Simulation summary

PBEsol on HSE06 geometries run on monoclinic HfO₂ [P2₁/c, #14], silicon–carbon complex (Si_{Hf}–C_{O}), charge -1, spin 1/2, on the O site with 4 Hf at a mean 2.20 Å, about C1 symmetry, nucleus: Hf with 6 O at 2.05 to 2.30 Å and 1 C at 2.51 Å, 2.51 Å from the atom with the most spin (remark: this charge is never the stable one; the isotropic part lacks core polarization) finished: isotropic hyperfine coupling constant of ¹⁷⁷Hf = 18.1 MHz, ¹⁷⁷Hf anisotropic hyperfine parameter b (A∥ = a + 2b) = 2.49 MHz